Relaxed structures from a DFT study of SiH4 adsorbed on Si-terminated C54-TiSi2(111) precovered with 15.4 F per nm²

They can include metastable forms and reference structures, such as a clean host or a free molecule. Learned potentials proposed many of the starting structures, and made any amorphous part.

A slab (F21H4Si49Ti24), relaxed in rev-vdW-DF2 with the first 30 atoms held:
98
Lattice="11.8869 0 0 -3.2621 11.4608 0 0 0 25" pbc="T T F"
Si 0.07 2.651 6
Si 6.014 2.651 6
Si 2.945 6.471 6
Si 8.889 6.471 6
Si -0.123 10.292 6
Si 5.82 10.292 6
Si 3.042 1.896 6.934
Si 8.986 1.896 6.934
Si -0.026 5.716 6.934
Si 5.917 5.716 6.934
Si 2.849 9.536 6.934
Si 8.792 9.536 6.934
Ti 5.072 0.384 7.256
Ti 11.016 0.384 7.256
Ti 2.004 4.204 7.256
Ti 7.947 4.204 7.256
Ti -1.065 8.024 7.256
Ti 4.879 8.024 7.256
Ti -0.968 3.448 8.19
Ti 4.975 3.448 8.19
Ti 1.907 7.269 8.19
Ti 7.85 7.269 8.19
Ti -1.162 11.089 8.19
Ti 4.782 11.089 8.19
Si 1.062 1.936 8.512
Si 7.005 1.936 8.512
Si 3.937 5.757 8.512
Si 9.88 5.757 8.512
Si 0.868 9.577 8.512
Si 6.812 9.577 8.512
Si 3.992 1.161 9.43
Si 9.95 1.226 9.419
Si 0.927 5.027 9.429
Si 6.856 4.994 9.438
Si -2.107 8.843 9.399
Si 3.803 8.863 9.419
Si 2.873 3.469 9.65
Si 5.73 7.289 9.632
Si 8.622 11.097 9.621
Si 8.832 3.479 9.747
Si -0.16 7.287 9.708
Si 2.721 11.094 9.728
Si 5.947 2.584 10.643
Si 5.761 10.328 10.644
Si 2.928 6.477 10.673
Si 8.925 6.58 10.716
Si -0.179 10.3 10.725
Si -0.03 2.669 10.762
Ti 7.773 8.837 10.895
Ti 1.961 1.094 10.955
Ti 7.968 1.159 11.026
Ti -1.08 4.978 11.022
Ti 1.816 8.772 11.015
Ti 4.932 4.891 11.094
Si 3.837 2.638 11.827
Si 6.831 6.688 11.792
Ti 10.89 0.336 11.874
Ti 1.873 4.171 11.924
Ti 4.773 8.01 11.924
Ti 4.924 0.308 11.992
Ti 7.657 4.196 12.024
Si 0.9 6.467 11.983
Ti -1.145 8.029 11.993
Si -2.258 10.332 11.972
Si 3.83 10.329 12.044
Si 9.876 2.716 12.217
F 5.828 4.499 12.87
Si 10.149 5.492 13.436
F -1.645 9.66 13.405
Si 7.351 1.431 13.485
F 0.989 3.169 13.636
F 4.057 6.819 13.589
Si 1.488 9.146 13.556
F 6.771 10.87 13.598
F 2.146 1.004 13.671
Si 0.577 1.505 13.716
F -1.888 7.152 13.731
F 0.962 10.749 13.741
F 5.69 1.29 13.775
F 8.536 5.208 13.812
Si 6.19 9.27 13.779
F 10.065 2.717 13.878
Si 2.995 5.511 13.937
F 7.436 3.013 13.959
F 7.661 8.607 14.009
F 0.314 8.387 14.367
F 2.691 9.133 14.619
F 7.915 0.667 14.767
F -0.963 5.094 14.769
F 3.928 4.602 14.869
F 2.035 6.245 14.992
F 5.574 9.317 15.246
F 0.202 1.357 15.256
H -0.981 10.466 16.226
H 8.508 10.098 16.356
H -1.848 8.221 16.589
Si -2.054 9.667 16.884
H -2.009 9.893 18.355

A slab (F21H4Si49Ti24), relaxed in rev-vdW-DF2 with the first 30 atoms held:
98
Lattice="11.8869 0 0 -3.2621 11.4608 0 0 0 25" pbc="T T F"
Si 0.07 2.651 6
Si 6.014 2.651 6
Si 2.945 6.471 6
Si 8.889 6.471 6
Si -0.123 10.292 6
Si 5.82 10.292 6
Si 3.042 1.896 6.934
Si 8.986 1.896 6.934
Si -0.026 5.716 6.934
Si 5.917 5.716 6.934
Si 2.849 9.536 6.934
Si 8.792 9.536 6.934
Ti 5.072 0.384 7.256
Ti 11.016 0.384 7.256
Ti 2.004 4.204 7.256
Ti 7.947 4.204 7.256
Ti -1.065 8.024 7.256
Ti 4.879 8.024 7.256
Ti -0.968 3.448 8.19
Ti 4.975 3.448 8.19
Ti 1.907 7.269 8.19
Ti 7.85 7.269 8.19
Ti -1.162 11.089 8.19
Ti 4.782 11.089 8.19
Si 1.062 1.936 8.512
Si 7.005 1.936 8.512
Si 3.937 5.757 8.512
Si 9.88 5.757 8.512
Si 0.868 9.577 8.512
Si 6.812 9.577 8.512
Si 3.945 1.024 9.377
Si 9.98 1.216 9.424
Si 6.887 5.039 9.418
Si 0.884 5.055 9.392
Si -2.109 8.825 9.433
Si 3.814 8.845 9.441
Si 2.795 3.595 9.55
Si 8.886 3.483 9.736
Si -0.139 7.292 9.684
Si 5.742 7.261 9.668
Si 8.629 11.05 9.659
Si 2.74 11.115 9.719
Si -0.02 2.679 10.73
Si 6.141 2.786 10.662
Si 2.808 6.531 10.661
Si 8.848 6.495 10.711
Si 5.734 10.299 10.732
Si -0.237 10.247 10.754
Ti 7.754 8.781 10.921
Ti 1.91 1.044 10.993
Ti 8.007 1.21 11.033
Ti -1.048 4.996 11.041
Ti 4.816 4.958 10.966
Ti 1.85 8.827 11.065
Si 3.948 2.501 11.287
Ti 10.878 0.38 11.858
Ti 1.995 4.15 11.882
Si 6.754 6.546 11.879
Ti -1.14 7.986 11.888
Ti 4.915 0.271 11.959
Ti 7.827 4.245 11.968
Ti 4.718 7.955 11.97
Si 3.885 10.447 12.208
Si 9.936 2.719 12.309
Si 0.908 6.452 12.255
Si -2.313 10.21 12.269
F 3.793 4.579 12.779
F 2.131 1.254 13.275
Si 7.14 1.764 13.334
Si 10.178 5.599 13.432
Si 0.528 1.633 13.624
F 0.961 3.302 13.563
F 1.864 8.952 13.55
F 0.588 10.944 13.593
F 5.551 1.32 13.726
F 6.869 3.393 13.694
F -2.021 7.244 13.716
Si 0.209 9.281 13.663
F 3.695 7.033 13.783
F 8.617 5.156 13.859
F -2.324 10.415 13.934
F 6.671 10.985 13.861
F 10.015 2.87 13.978
F 5.772 8.607 13.955
Si 5.259 10.171 14.095
Si 2.239 6.362 14.268
F 7.833 1.3 14.713
F -0.867 5.299 14.764
F 2.598 4.981 14.972
F 0.429 1.47 15.204
F -0.091 9.16 15.222
F 1.808 7.254 15.508
H 3.333 2.107 15.563
F 4.906 10.261 15.633
H 5.186 3.623 15.966
Si 4.33 2.562 16.57
H 5.19 1.408 16.959
H 3.63 3.103 17.766

A slab (F21H4Si49Ti24), relaxed in rev-vdW-DF2 with the first 30 atoms held:
98
Lattice="11.8869 0 0 -3.2621 11.4608 0 0 0 25" pbc="T T F"
Si 0.07 2.651 6
Si 6.014 2.651 6
Si 2.945 6.471 6
Si 8.889 6.471 6
Si -0.123 10.292 6
Si 5.82 10.292 6
Si 3.042 1.896 6.934
Si 8.986 1.896 6.934
Si -0.026 5.716 6.934
Si 5.917 5.716 6.934
Si 2.849 9.536 6.934
Si 8.792 9.536 6.934
Ti 5.072 0.384 7.256
Ti 11.016 0.384 7.256
Ti 2.004 4.204 7.256
Ti 7.947 4.204 7.256
Ti -1.065 8.024 7.256
Ti 4.879 8.024 7.256
Ti -0.968 3.448 8.19
Ti 4.975 3.448 8.19
Ti 1.907 7.269 8.19
Ti 7.85 7.269 8.19
Ti -1.162 11.089 8.19
Ti 4.782 11.089 8.19
Si 1.062 1.936 8.512
Si 7.005 1.936 8.512
Si 3.937 5.757 8.512
Si 9.88 5.757 8.512
Si 0.868 9.577 8.512
Si 6.812 9.577 8.512
Si 3.974 1.163 9.429
Si 9.977 1.21 9.417
Si 0.944 5.02 9.411
Si 6.856 4.975 9.419
Si -2.075 8.84 9.43
Si 3.8 8.862 9.417
Si 5.713 7.282 9.619
Si 2.873 3.453 9.671
Si 8.853 3.466 9.714
Si -0.134 7.248 9.669
Si 2.695 11.122 9.699
Si 8.654 11.074 9.668
Si -0.028 2.639 10.711
Si 2.866 6.506 10.668
Si 8.897 6.524 10.666
Si -0.243 10.272 10.749
Si 5.738 10.311 10.693
Si 5.928 2.664 10.761
Ti 7.769 8.805 10.89
Ti 7.978 1.211 10.994
Ti -1.074 4.965 10.977
Ti 4.866 4.966 11.002
Ti 1.849 8.819 11.039
Ti 2.001 1.11 11.055
Si 6.815 6.566 11.732
Ti 10.851 0.358 11.859
Ti 1.811 4.212 11.892
Ti 7.772 4.199 11.944
Ti -1.142 7.99 11.875
Ti 4.753 7.979 11.92
Ti 4.891 0.272 11.973
Si 3.907 2.729 12.085
Si 0.848 6.492 12.068
Si 9.912 2.717 12.235
Si -2.308 10.232 12.247
Si 3.9 10.445 12.168
F 2.033 1.152 13.357
Si 7.257 1.643 13.354
F 4.94 5.104 13.392
Si 10.135 5.577 13.375
F 0.912 3.272 13.584
Si 3.315 5.477 13.6
F 3.729 7.143 13.558
F 1.884 8.824 13.593
F 0.611 10.861 13.614
Si 0.447 1.613 13.652
F 4.003 2.776 13.734
F 6.923 3.256 13.707
F -2.057 7.227 13.66
Si 0.263 9.185 13.684
F 5.767 1.023 13.827
F 8.558 5.144 13.783
F 6.705 10.961 13.815
F 10.006 2.893 13.904
F 5.848 8.598 13.859
F -2.317 10.326 13.916
Si 5.293 10.141 14.053
F 8.051 1.236 14.699
F -0.933 5.279 14.714
F 0.305 1.454 15.229
F 3.1 5.322 15.173
F -0.031 9.003 15.241
H 6.497 6.494 15.523
F 4.957 10.176 15.596
H 6.068 4.236 16.306
Si 6.71 5.536 16.648
H 8.174 5.341 16.844
H 6.099 6.094 17.885

A slab (F21H4Si49Ti24), relaxed in rev-vdW-DF2 with the first 30 atoms held:
98
Lattice="11.8869 0 0 -3.2621 11.4608 0 0 0 25" pbc="T T F"
Si 0.07 2.651 6
Si 6.014 2.651 6
Si 2.945 6.471 6
Si 8.889 6.471 6
Si -0.123 10.292 6
Si 5.82 10.292 6
Si 3.042 1.896 6.934
Si 8.986 1.896 6.934
Si -0.026 5.716 6.934
Si 5.917 5.716 6.934
Si 2.849 9.536 6.934
Si 8.792 9.536 6.934
Ti 5.072 0.384 7.256
Ti 11.016 0.384 7.256
Ti 2.004 4.204 7.256
Ti 7.947 4.204 7.256
Ti -1.065 8.024 7.256
Ti 4.879 8.024 7.256
Ti -0.968 3.448 8.19
Ti 4.975 3.448 8.19
Ti 1.907 7.269 8.19
Ti 7.85 7.269 8.19
Ti -1.162 11.089 8.19
Ti 4.782 11.089 8.19
Si 1.062 1.936 8.512
Si 7.005 1.936 8.512
Si 3.937 5.757 8.512
Si 9.88 5.757 8.512
Si 0.868 9.577 8.512
Si 6.812 9.577 8.512
Si 3.994 1.173 9.387
Si 9.933 1.219 9.389
Si 6.873 5.039 9.425
Si 0.921 5.068 9.399
Si -2.154 8.838 9.399
Si 3.798 8.814 9.417
Si 2.79 3.516 9.568
Si 8.82 3.488 9.633
Si -0.192 7.303 9.699
Si 5.785 7.29 9.716
Si 2.698 11.125 9.671
Si 8.593 11.115 9.657
Si 6.031 2.677 10.627
Si -0.005 2.657 10.683
Si -0.097 10.376 10.726
Si 5.818 10.352 10.736
Si 2.895 6.433 10.765
Si 8.832 6.49 10.813
Ti 1.96 1.111 10.937
Ti 7.964 1.15 10.915
Ti -1.029 4.975 10.986
Ti 1.79 8.773 11.027
Ti 7.753 8.794 10.999
Ti 4.986 4.932 11.134
Si 3.808 2.69 11.542
Si 3.685 10.28 11.798
Ti 5.01 0.506 11.932
Si 9.877 2.727 11.939
Ti 1.788 4.094 11.94
Ti 7.843 4.163 11.909
Ti 4.696 7.956 11.947
Si -2.193 10.315 11.885
Ti 10.898 0.37 12.008
Ti -1.205 7.993 11.976
Si 0.909 6.502 12.12
Si 6.826 6.564 12.199
F 6.91 0.081 13.049
Si 1.245 9.356 13.309
Si 1.577 1.407 13.404
F 10.247 2.021 13.439
Si 5.487 3.71 13.437
Si -1.468 5.379 13.408
Si 7.073 9.251 13.399
F -1.546 9.644 13.38
F 5.061 2.057 13.634
F 0.989 2.977 13.636
F 7.109 3.286 13.686
F 6.672 10.882 13.67
F 7.037 6.515 13.843
F -1.713 7.035 13.79
F 3.658 7 13.843
F 5.493 8.748 13.808
F 1.104 10.97 13.757
F 8.943 4.846 13.917
F 0.283 0.58 14.032
F 2.683 4.671 14.017
Si 2.211 6.238 14.069
F 2.584 1.329 14.647
F -0.553 5.004 14.681
F 0.646 8.732 14.669
H 3.066 9.528 14.736
F 7.844 8.977 14.77
F 5.146 4.277 14.889
F 1.904 6.493 15.6
H 4.655 10.923 15.896
Si 3.527 9.976 16.104
H 3.96 8.758 16.837
H 2.375 10.64 16.767

A slab (F21H4Si49Ti24), relaxed in rev-vdW-DF2 with the first 30 atoms held:
98
Lattice="11.8869 0 0 -3.2621 11.4608 0 0 0 25" pbc="T T F"
Si 0.07 2.651 6
Si 6.014 2.651 6
Si 2.945 6.471 6
Si 8.889 6.471 6
Si -0.123 10.292 6
Si 5.82 10.292 6
Si 3.042 1.896 6.934
Si 8.986 1.896 6.934
Si -0.026 5.716 6.934
Si 5.917 5.716 6.934
Si 2.849 9.536 6.934
Si 8.792 9.536 6.934
Ti 5.072 0.384 7.256
Ti 11.016 0.384 7.256
Ti 2.004 4.204 7.256
Ti 7.947 4.204 7.256
Ti -1.065 8.024 7.256
Ti 4.879 8.024 7.256
Ti -0.968 3.448 8.19
Ti 4.975 3.448 8.19
Ti 1.907 7.269 8.19
Ti 7.85 7.269 8.19
Ti -1.162 11.089 8.19
Ti 4.782 11.089 8.19
Si 1.062 1.936 8.512
Si 7.005 1.936 8.512
Si 3.937 5.757 8.512
Si 9.88 5.757 8.512
Si 0.868 9.577 8.512
Si 6.812 9.577 8.512
Si 4.005 1.179 9.417
Si 9.969 1.189 9.423
Si 0.94 5.025 9.432
Si 6.831 4.976 9.426
Si -2.091 8.861 9.403
Si 3.769 8.881 9.404
Si 5.672 7.337 9.607
Si 2.877 3.444 9.661
Si 8.821 3.477 9.733
Si -0.14 7.284 9.681
Si 2.731 11.117 9.729
Si 8.659 11.088 9.698
Si 5.928 2.581 10.655
Si 2.891 6.476 10.695
Si 8.946 6.584 10.664
Si -0.14 10.303 10.69
Si 5.742 10.321 10.66
Si -0.029 2.641 10.788
Ti 7.808 8.879 10.903
Ti 1.968 1.096 10.955
Ti 7.976 1.188 10.985
Ti -1.1 4.95 10.988
Ti 4.902 4.892 11.102
Ti 1.873 8.793 11.059
Si 6.836 6.674 11.623
Si 3.813 2.616 11.88
Ti 1.87 4.196 11.908
Ti -1.14 8.052 11.905
Ti 4.93 0.311 11.972
Ti 10.838 0.254 11.979
Ti 7.636 4.209 11.999
Si 0.78 6.431 12.013
Ti 4.756 7.994 12.001
Si -2.114 10.339 12.065
Si 9.85 2.728 12.159
Si 3.964 10.444 12.199
F 5.822 4.573 12.871
Si 1.418 1.542 13.381
Si 7.344 1.483 13.403
Si 10.092 5.554 13.374
F 1.949 8.728 13.376
F 6.597 10.821 13.529
F 3.95 6.817 13.575
F 0.772 10.826 13.631
F 1.128 3.182 13.718
F -1.982 7.219 13.677
Si 0.349 9.176 13.654
F 5.731 1.206 13.808
F 10.048 2.725 13.798
F 8.484 5.246 13.763
F -0.066 0.956 13.879
Si 2.861 5.551 13.939
F 5.737 8.52 13.911
F 7.386 3.032 13.96
Si 5.231 10.047 14.405
F 8.021 0.749 14.718
F 2.313 1.183 14.657
F -1.022 5.161 14.711
F 3.764 4.648 14.905
F 1.892 6.329 14.959
F 3.808 9.726 15.103
F 0.179 8.964 15.22
H 9.008 9.489 15.256
F 6.083 10.212 15.748
H 7.617 7.61 15.894
Si 8.699 8.526 16.36
H -1.971 7.723 16.659
H 8.264 9.275 17.567

A slab (F21Si48Ti24), relaxed in rev-vdW-DF2 with the first 30 atoms held:
93
Lattice="11.8869 0 0 -3.2621 11.4608 0 0 0 25" pbc="T T F"
Si 0.07 2.651 6
Si 6.014 2.651 6
Si 2.945 6.471 6
Si 8.889 6.471 6
Si -0.123 10.292 6
Si 5.82 10.292 6
Si 3.042 1.896 6.934
Si 8.986 1.896 6.934
Si -0.026 5.716 6.934
Si 5.917 5.716 6.934
Si 2.849 9.536 6.934
Si 8.792 9.536 6.934
Ti 5.072 0.384 7.256
Ti 11.016 0.384 7.256
Ti 2.004 4.204 7.256
Ti 7.947 4.204 7.256
Ti -1.065 8.024 7.256
Ti 4.879 8.024 7.256
Ti -0.968 3.448 8.19
Ti 4.975 3.448 8.19
Ti 1.907 7.269 8.19
Ti 7.85 7.269 8.19
Ti -1.162 11.089 8.19
Ti 4.782 11.089 8.19
Si 1.062 1.936 8.512
Si 7.005 1.936 8.512
Si 3.937 5.757 8.512
Si 9.88 5.757 8.512
Si 0.868 9.577 8.512
Si 6.812 9.577 8.512
Si 4.006 1.18 9.417
Si 9.969 1.189 9.423
Si 0.941 5.024 9.432
Si 6.831 4.967 9.423
Si -2.088 8.862 9.402
Si 3.764 8.884 9.404
Si 5.662 7.343 9.595
Si 2.879 3.442 9.663
Si 8.824 3.477 9.737
Si -0.136 7.283 9.683
Si 2.732 11.119 9.732
Si 8.659 11.087 9.696
Si 5.931 2.577 10.659
Si 2.89 6.477 10.697
Si 8.956 6.589 10.66
Si -0.138 10.305 10.69
Si 5.742 10.316 10.66
Si -0.029 2.643 10.787
Ti 7.811 8.878 10.901
Ti 1.967 1.098 10.953
Ti 7.979 1.181 10.989
Ti -1.098 4.954 10.992
Ti 4.899 4.886 11.097
Ti 1.871 8.793 11.067
Si 6.835 6.66 11.583
Si 3.815 2.611 11.884
Ti 1.873 4.197 11.908
Ti -1.141 8.054 11.902
Ti 4.937 0.309 11.975
Ti 10.84 0.255 11.973
Ti 7.635 4.204 12.001
Si 0.781 6.434 12.02
Ti 4.759 7.987 11.993
Si -2.111 10.342 12.061
Si 9.85 2.725 12.16
Si 3.97 10.428 12.209
F 5.821 4.582 12.868
Si 1.416 1.547 13.377
Si 7.357 1.474 13.414
Si 10.079 5.573 13.378
F 1.927 8.733 13.409
F 6.615 10.801 13.52
F 3.944 6.828 13.574
F 0.762 10.836 13.635
F 1.124 3.186 13.715
F -1.994 7.235 13.686
Si 0.328 9.191 13.655
F 5.743 1.196 13.813
F 10.051 2.731 13.798
F 8.47 5.26 13.759
F -0.067 0.958 13.874
F 7.387 3.034 13.948
Si 2.859 5.558 13.94
F 5.791 8.48 13.9
Si 5.28 9.997 14.406
F 8.04 0.759 14.727
F 2.308 1.189 14.655
F -1.037 5.172 14.713
F 3.768 4.655 14.9
F 1.891 6.328 14.964
F 3.859 9.683 15.108
F 0.104 8.977 15.214
F 6.142 10.171 15.737
